Calculations on B1 Li1 O4 Si1 (space group No. 82) with PET-OMat-S (machine-learned potential) yield a wavenumber of the lowest-lying optical phonon at the Brillouin zone centre (negative if imaginary) of 254.8 cm^-1, an average κ_L at 300 K of 21.35 W/mK, a lattice contribution to the thermal conductivity normal to the c axis at 300 K of 21.76 W/mK, a c-axis κ_lat at 300 K of 20.53 W/mK and a lattice thermal conductivity (κ_xx + κ_yy + κ_zz)/3 at 300 K with one isotope per element of 21.75 W/mK.